{"formula": "Ti3Nb2Pt", "sg": "Cmmm", "xc": "DFT (r2SCAN)", "formation energy [eV per atom]": -0.4}
{"formula": "CsCl-type LaHg", "sg": "Pm-3m", "xc": "DFT (r2SCAN)", "formation energy [eV per atom]": -0.6}
{"formula": "Rb2BaPuO5", "sg": "Immm", "xc": "DFT (r2SCAN)", "formation energy [eV per atom]": -2.5}
{"formula": "MoNi6Sb", "sg": "Pmm2", "xc": "DFT (r2SCAN)", "formation energy [eV per atom]": 0.0}
{"formula": "CsLiMgS2", "sg": "I-4m2", "xc": "r2SCAN+rVV10", "formation energy [eV per atom]": -1.6}
{"formula": "Sr3Al2HfO8", "sg": "P-3m1", "xc": "DFT (r2SCAN)", "formation energy [eV per atom]": -3.3}
{"formula": "Li4VN3", "sg": "Ibca", "xc": "DFT (r2SCAN)", "formation energy [eV per atom]": -1.0}
{"formula": "Zr6VZn5", "sg": "Cmmm", "xc": "DFT (r2SCAN)", "formation energy [eV per atom]": -0.3}